First-principles data

formula  symmetry  system  method  remark  result
CrSn₂(010) surface  Fddd  outermost layer a half layer of Cr₂Sn₂, subsurface Sn, Sn, Cr₂Sn₂ and Sn  r2SCAN  -  moment within spheres of topmost atoms (Cr) 3.49 μB
CrNbO₄(110) surface  C2/m  outermost layer O, subsurface O and Cr  r²SCAN+U  -  moment within spheres of topmost atoms (Cr) 2.38 μB
AsCo₂LaN(001) surface  Cmcm  outermost layer a half layer of LaAs, subsurface Co  r2SCAN  -  moment within spheres of topmost atoms (Co) 1.69 μB
CCr₃(010) surface  Pnma  outermost layer Cr, subsurface CrC  r2SCAN  -  moment within spheres of topmost atoms (Cr) 3.05 μB
ZrMnSi  Pnma  (001) surface, ending in Zr over Si  r2SCAN  -  moment within spheres of topmost atoms (Mn) 3.73 μB
Mn₃Nd₂S₁₂Sb₄(1̄31) surface  P1̄  outermost layer S, subsurface NdSb  r2SCAN  4f moments left out  moment within spheres of topmost atoms (Mn) 4.13 μB
CuNa₂O₇P₂(100) surface  C2/c  outermost layer Na, subsurface O  r2SCAN  -  moment within spheres of topmost atoms (Cu) 0.69 μB
CrGaNbO₆(100) surface  P4₂nm  outermost layer 3 O, subsurface GaCrNb  r2SCAN  -  moment within spheres of topmost atoms (Cr) 0.84 μB
YCo2In  Pmma  (001) surface, ending in In over Y  r2SCAN  -  moment within spheres of topmost atoms (Co) 1.80 μB
Cu₂MnS₈Ti₃(0001) surface  R3̄m  outermost layer a half layer of Mn, subsurface Cu  r2SCAN  -  moment within spheres of topmost atoms (Mn) 3.98 μB
CaNi₃(101̄1) surface  R3̄m  outermost layer a half layer of Ca, subsurface Ni  r2SCAN  -  moment within spheres of topmost atoms (Ni) 0.59 μB
stibivanite-2O (O₅Sb₂V)  -  (001)-oriented surface, outermost layer a half layer of O, subsurface a half layer of Sb, a half layer of V, a half layer of O, a half layer of O, O, a half layer of O, a half layer of V, a half layer of Sb, 2 Sb, V, 2 O, a half layer of O and 4 O  r²SCAN+U  -  moment within spheres of topmost atoms (V) 0.69 μB
NiPSe₃(130) surface  C2/m  outermost layer 2 Se, subsurface Se  r²SCAN+rVV10  -  moment within spheres of topmost atoms (Ni) 0.74 μB
CrF₆Si(101̄) surface  P1̄  outermost layer F, subsurface F and F  r²SCAN+U  -  moment within spheres of topmost atoms (Cr) 3.12 μB
Fe3Ni  R-3m  (02-21) surface, ending in Fe3Ni over Fe3Ni  r2SCAN  -  moment within spheres of topmost atoms (Fe) 3.04 μB; moment within spheres of topmost atoms (Ni) 0.90 μB
CoSeO₄·5H₂O(011) surface  P1̄  outermost layer O (out of OH₂), subsurface 2 H (out of OH₂) and H  r²SCAN+U+rVV10  -  moment within spheres of topmost atoms (Co) 2.62 μB